Calculated properties

Within HSE06+D3, BiSb5Se9 (space group Cm) is found to have a mixing enthalpy with respect to R-3m Bi2Se3 and R-3m Sb2Se3 of -0.730 meV/atom.